hydroxylated α-Al2O3(1-102), with 4.1 terminal OH and 4.1 bridging OH per nm², surface O atom (bonded to H and Al, and to Al of the adsorbate; accepting an H bond from O; level with the adsorbate-free surface's top heavy atom) beside reacted AlMe3 (split into C2H6Al (on Al and O) and CH3 (on Al)), coverage 0.82 per nm²
functional: HSE06 ΔSCF on r²SCAN+rVV10 geometries
remark: its lab check passed, but had no case like this; other products may be lower
O 1s binding energy (referenced to the vacuum level of the adsorbate-free surface, calibrated to one measured line): 538.07 eV
O 1s CLS relative to the substrate component: 2.31 eV

hydroxylated anatase TiO2(001) surface (4.7 terminal OH/nm²), surface O atom (bonded to Ti, and to Ti of the adsorbate; 0.3 Å above the adsorbate-free surface's top heavy atom) beside the adsorbed product of the step O-Ti(OtBu)3* + H2O → O-Ti(OH)(OtBu)2* + tBuOH (earlier: Ti(OtBu)4 binds at O-H and loses OtBu as tBuOH), adsorption density 0.78 nm⁻²
functional: PBEsol ΔSCF on r²SCAN+rVV10 geometries
remark: its lab check passed, but had no case like this; the real surface's full reconstruction is left out; the product may have lower forms
O 1s binding energy (referenced to the vacuum level of the adsorbate-free surface, calibrated to one measured line): 535.44 eV
O 1s CLS relative to the substrate component: -0.24 eV

fluorinated w-ZnO(10-10), 11.9 F nm⁻², surface O atom (bonded to 3 Zn; 2.7 Å below the adsorbate-free surface's top heavy atom) beside intact adsorbed acetylacetone (enol), adsorption density 0.75 nm⁻²
functional: HSE06 ΔSCF on r²SCAN+rVV10 geometries
remark: its lab check passed, but had no case like this; the surface is metastable, as it has a lower form; at best metastable, as a reacted form is lower; a bond of the surface opens
O 1s binding energy (referenced to the vacuum level of the adsorbate-free surface, calibrated to one measured line): 536.59 eV
O 1s CLS relative to the substrate component: -0.66 eV

pristine Al(111), O atom (bonded to 3 Al of the surface) of reacted NO (split into N (on Al) and O (on Al)), adsorption density 0.91 nm⁻²
functional: RPBE ΔSCF on r²SCAN+rVV10 geometries
remark: its lab check passed, but had no case like this; other products may be lower
O 1s BE (vs. E_F, one-point calibration to experiment): 530.88 eV

pristine Ni(111), O atom (in ClMoO2; bonded to Mo, and to 2 Ni of the surface) of reacted MoO2Cl2 (split into ClMoO2 (on Ni) and Cl (on Ni)), adsorption density 1.20 nm⁻²
functional: RPBE ΔSCF on r²SCAN+rVV10 geometries
remark: its lab check passed, but had no case like this; other products may be lower
O 1s BE (vs. E_F, one-point calibration to experiment): 530.32 eV

OH-terminated amorphous HfO2 (6.7 OH nm⁻²), surface O atom (bonded to 3 Hf; 3.9 Å below the adsorbate-free surface's top heavy atom) beside intact adsorbed NbCl5, adsorption density 0.84 nm⁻²
functional: HSE06 ΔSCF on r²SCAN+rVV10 geometries
remark: its lab check passed, but had no case like this; one small patch, and a learned potential made the glass; a bond of the surface opens
O 1s binding energy (referenced to the vacuum level of the adsorbate-free surface, calibrated to one measured line): 534.19 eV
O 1s CLS relative to the substrate component: -0.16 eV

hydroxylated (0001) surface of hexagonal La2O3 with 10.0 OH groups per nm², O atom (bonded to C, and to La of the surface; accepting an H bond from O) of intact adsorbed acetylacetone (enol), adsorption density 0.83 nm⁻²
functional: r²SCAN ΔSCF on r²SCAN+rVV10 geometries
remark: its lab check passed, but had no case like this; one of several forms of this termination; the surface is metastable, as it has a lower form; at best metastable, as a reacted form is lower; a bond of the surface opens; a little less sure, as it converged slowly
O 1s binding energy (referenced to the vacuum level of the adsorbate-free surface, calibrated to one measured line): 534.45 eV

α-cristobalite SiO2(101) with 4.9 NH2 per nm², O atom (in CHO; bonded to C, and to Si of the surface) of reacted CO (turned into CH2NO (with NH2 from the slab, on Si)), coverage 0.61 per nm²
functional: r²SCAN ΔSCF on r²SCAN+rVV10 geometries
remark: its lab check passed, but had no case like this; one of several forms of this termination; the surface is metastable, as it has a lower form; other products may be lower
O 1s binding energy (referenced to the vacuum level of the adsorbate-free surface, calibrated to one measured line): 537.43 eV
O 1s CLS relative to the substrate component: 1.07 eV
initial-state component of the O 1s binding energy shift with respect to the substrate line: 1.03 eV
final-state contribution to the O 1s core-level shift relative to the substrate peak: 0.04 eV